Relaxed structures from a DFT study of MgCp2 adsorbed on hydroxylated α-Al2O3(0001), with 15.3 bridging OH per nm²

They can include metastable forms and reference structures, such as a clean host or a free molecule. Learned potentials proposed many of the starting structures, and made any amorphous part.

A slab (Al49C10H31MgO84), relaxed in r2SCAN+rVV10 with the first 35 atoms held:
175
Lattice="12.5758 0 0 -6.2879 10.891 0 0 0 28" pbc="T T F"
Al 0.001 0 5
Al 8.085 1.556 5
Al 3.594 3.112 5
Al -0.897 4.668 5
Al 7.187 6.224 5
Al 2.696 7.78 5
Al -1.796 9.335 5
O 11.002 0.59 5.137
O 1.299 1.069 5.137
O 3.871 1.453 5.137
O 6.511 2.146 5.137
O 9.383 2.625 5.137
O -0.621 3.009 5.137
O 2.019 3.702 5.137
O 4.892 4.181 5.137
O 7.464 4.565 5.137
O -2.472 5.258 5.137
O 0.401 5.737 5.137
O 2.972 6.121 5.137
O 5.612 6.814 5.137
O -4.091 7.293 5.137
O -1.519 7.677 5.137
O 1.121 8.369 5.137
O 3.994 8.848 5.137
O 6.565 9.233 5.137
O -3.37 9.925 5.137
O -0.498 10.404 5.137
O 2.074 10.789 5.137
Al 5.391 1.038 6.002
Al 0.899 2.594 6.002
Al 8.984 4.149 6.002
Al 4.492 5.705 6.002
Al 0.001 7.261 6.002
Al -4.49 8.817 6.002
Al 3.594 10.373 6.002
Al 2.694 0.519 6.281
Al 10.782 2.075 6.28
Al 6.289 3.634 6.282
Al 1.798 5.187 6.282
Al -2.696 6.743 6.281
Al 5.392 8.297 6.282
Al 0.899 9.852 6.278
O 4.275 0.067 7.28
O 6.789 0.557 7.278
O 9.598 0.933 7.276
O -0.217 1.624 7.28
O 2.298 2.114 7.278
O 5.104 2.487 7.283
O 7.869 3.176 7.28
O 10.382 3.673 7.282
O 0.613 4.043 7.274
O 3.381 4.732 7.283
O 5.894 5.223 7.283
O 8.698 5.599 7.282
O -1.117 6.293 7.277
O 1.4 6.784 7.273
O 4.213 7.155 7.28
O 6.969 7.844 7.282
O -3.095 8.337 7.276
O -0.285 8.716 7.28
O 2.484 9.397 7.28
O 4.993 9.894 7.279
O -4.776 10.268 7.277
Al 8.088 1.558 8.136
Al -0.893 4.674 8.148
Al 2.702 7.768 8.148
Al -1.807 9.33 8.15
Al 0.006 0.002 8.155
Al 3.586 3.112 8.156
Al 7.188 6.224 8.164
Al 5.374 1.047 8.6
Al 0.896 2.601 8.615
Al 8.992 4.158 8.614
Al 4.496 5.697 8.623
Al -0.006 7.256 8.608
Al -4.501 8.816 8.619
Al 3.611 10.362 8.602
O 8.372 0.105 9.448
O 0.219 5.625 9.437
O 11.184 0.483 9.46
O 1.1 0.965 9.461
O 3.863 1.67 9.475
O 6.697 2.016 9.471
O 9.2 2.514 9.466
O -0.627 3.24 9.469
O 2.204 3.596 9.464
O 4.72 4.058 9.48
O 7.475 4.77 9.475
O -2.286 5.162 9.477
O 2.973 6.342 9.459
O 5.805 6.684 9.476
O 8.296 7.188 9.468
O -1.517 7.917 9.463
O 1.311 8.266 9.452
O 3.808 8.741 9.481
O 6.556 9.458 9.465
O -3.188 9.819 9.461
O -0.694 10.312 9.464
Al 0.894 9.85 10.289
Al 2.659 0.506 10.389
Al 10.789 2.085 10.383
Al 6.312 3.615 10.386
Al 1.793 5.192 10.425
Al -2.701 6.779 10.415
Al 5.409 8.285 10.405
Al 12.529 0.028 10.733
Al 8.104 1.524 10.702
Al 3.571 3.13 10.722
Al -0.893 4.71 10.706
Al 2.7 7.777 10.724
Al -1.807 9.374 10.732
Al 7.189 6.219 10.751
O 9.637 1.097 11.539
O -1.276 6.256 11.539
O 1.53 6.705 11.548
O 6.993 0.37 11.603
O -0.437 1.574 11.614
O 2.421 2.008 11.575
O 5.118 2.572 11.604
O 7.638 3 11.639
O 10.479 3.615 11.619
O 0.608 4.24 11.591
O 3.178 4.638 11.621
O 6.07 5.061 11.619
O 8.728 5.889 11.647
O 4.23 7.315 11.567
O 6.765 7.755 11.617
H -0.112 7.952 11.601
O -2.943 8.269 11.584
O -0.234 8.926 11.613
O 5.117 9.782 11.61
O -4.803 10.441 11.566
O -2.276 10.866 11.639
H 6.196 0.909 11.694
H 0.318 2.187 11.651
H 3.9 5.283 11.684
H 7.523 8.36 11.661
O 2.278 9.33 11.653
H 3.057 9.922 11.655
H 4.546 0.77 11.75
H 8.462 3.486 11.755
H 9.157 5.049 11.839
H 9.801 1.186 12.478
H 2.616 1.829 12.496
H 5.254 2.916 12.492
H -1.725 3.327 12.46
H 0.732 4.596 12.485
H 6.43 4.843 12.483
H -1.209 6.32 12.507
H 1.617 6.54 12.509
H 4.375 7.47 12.5
H -2.771 8.014 12.492
H 5.466 9.515 12.464
H -4.597 10.625 12.482
Mg 0.877 9.705 13.185
H 8.162 1.325 13.777
H 5.516 0.84 13.896
H 1.23 4.575 14.4
C 0.888 5.604 14.415
C 7.684 0.692 14.513
H -1.339 5.404 14.484
C -0.463 6.043 14.466
C 1.715 6.726 14.546
C 6.264 0.46 14.585
H 2.793 6.706 14.649
C -0.461 7.432 14.64
C 0.891 7.88 14.669
H -1.328 8.056 14.815
H 1.212 8.78 15.201
C 8.24 0.253 15.732
C -0.294 10.783 15.846
H 9.288 0.291 15.998
H -1.267 10.477 16.204
C 0.916 10.653 16.542
H 1.036 10.201 17.516

A slab (Al49H21O84), relaxed in r2SCAN+rVV10 with the first 35 atoms held:
154
Lattice="12.5758 0 0 -6.2879 10.891 0 0 0 24" pbc="T T F"
Al 0.001 0 5
Al 8.085 1.556 5
Al 3.594 3.112 5
Al -0.897 4.668 5
Al 7.187 6.224 5
Al 2.696 7.78 5
Al -1.796 9.335 5
O 11.002 0.59 5.137
O 1.299 1.069 5.137
O 3.871 1.453 5.137
O 6.511 2.146 5.137
O 9.383 2.625 5.137
O -0.621 3.009 5.137
O 2.019 3.702 5.137
O 4.892 4.181 5.137
O 7.464 4.565 5.137
O -2.472 5.258 5.137
O 0.401 5.737 5.137
O 2.972 6.121 5.137
O 5.612 6.814 5.137
O -4.091 7.293 5.137
O -1.519 7.677 5.137
O 1.121 8.369 5.137
O 3.994 8.848 5.137
O 6.565 9.233 5.137
O -3.37 9.925 5.137
O -0.498 10.404 5.137
O 2.074 10.789 5.137
Al 5.391 1.038 6.002
Al 0.899 2.594 6.002
Al 8.984 4.149 6.002
Al 4.492 5.705 6.002
Al 0.001 7.261 6.002
Al -4.49 8.817 6.002
Al 3.594 10.373 6.002
Al 2.697 0.519 6.28
Al 10.779 2.073 6.28
Al 6.289 3.631 6.282
Al 1.799 5.187 6.28
Al -2.695 6.745 6.28
Al 5.391 8.299 6.28
Al 0.898 9.854 6.281
O 4.276 0.068 7.278
O 6.789 0.559 7.276
O 9.597 0.934 7.281
O -0.217 1.626 7.284
O 2.296 2.118 7.279
O 5.109 2.49 7.279
O 7.87 3.175 7.283
O 10.381 3.669 7.283
O 0.613 4.046 7.283
O 3.379 4.731 7.281
O 5.895 5.225 7.28
O 8.699 5.598 7.282
O -1.115 6.287 7.278
O 1.399 6.778 7.278
O 4.211 7.154 7.277
O 6.97 7.847 7.279
O -3.092 8.34 7.275
O -0.283 8.71 7.278
O 2.481 9.398 7.278
O 4.993 9.897 7.276
O -4.775 10.272 7.276
Al 0.002 0 8.149
Al -0.9 4.67 8.142
Al 2.699 7.774 8.146
Al 8.082 1.55 8.154
Al 3.598 3.11 8.152
Al 7.188 6.227 8.155
Al -1.796 9.337 8.157
Al 5.386 1.033 8.613
Al 0.899 2.598 8.612
Al 8.978 4.146 8.608
Al 4.498 5.702 8.613
Al -0.001 7.267 8.609
Al -4.489 8.826 8.609
Al 3.589 10.368 8.609
O 8.355 0.109 9.46
O 11.185 0.479 9.463
O 1.11 0.972 9.469
O 3.868 1.682 9.461
O 6.694 2.026 9.472
O 9.188 2.519 9.478
O -0.63 3.239 9.474
O 2.2 3.597 9.471
O 4.711 4.076 9.472
O 7.474 4.774 9.481
O -2.293 5.151 9.477
O 0.209 5.636 9.472
O 2.979 6.341 9.461
O 5.807 6.691 9.468
O 8.294 7.189 9.454
O -1.525 7.892 9.452
O 1.315 8.247 9.462
O 3.825 8.738 9.455
O 6.569 9.464 9.46
O -3.182 9.82 9.458
O -0.684 10.294 9.459
Al 2.704 0.516 10.386
Al 10.767 2.07 10.366
Al 6.296 3.62 10.397
Al 1.804 5.197 10.393
Al -2.703 6.779 10.371
Al 5.412 8.294 10.379
Al 0.895 9.821 10.41
Al 12.554 0.033 10.722
Al 8.036 1.513 10.729
Al 3.573 3.136 10.724
Al -0.898 4.7 10.701
Al 7.188 6.234 10.736
Al 2.706 7.801 10.711
Al -1.785 9.36 10.739
O 9.61 1.112 11.547
O 6.905 0.4 11.589
O -0.445 1.57 11.622
O 2.448 2.006 11.611
H 0.316 2.177 11.644
O 5.112 2.659 11.571
O 10.483 3.612 11.63
O 0.615 4.214 11.577
O 3.167 4.658 11.631
O 6.077 5.096 11.623
O 8.735 5.881 11.644
O -1.294 6.23 11.606
O 1.558 6.69 11.593
O 4.24 7.314 11.56
O 6.778 7.771 11.61
O -2.969 8.256 11.552
H 7.537 8.378 11.627
O -0.262 8.914 11.602
O 2.309 9.316 11.607
O 5.149 9.784 11.61
H 3.062 9.927 11.615
O -4.775 10.456 11.575
O -2.219 10.884 11.618
H 4.83 0.597 11.655
O 7.639 3.016 11.672
H 8.498 3.448 11.744
H 9.085 4.987 11.703
H 3.913 5.282 11.658
H -0.09 7.964 11.686
H 7.142 0.041 12.446
H 2.853 1.715 12.432
H -1.702 3.261 12.436
H 5.558 9.487 12.427
H 9.816 1.185 12.476
H 5.281 2.909 12.479
H 0.806 4.482 12.475
H 6.465 4.844 12.463
H -1.726 6.091 12.451
H 1.9 6.448 12.456
H 4.402 7.577 12.466
H -2.816 8.039 12.471
H -4.605 10.724 12.477
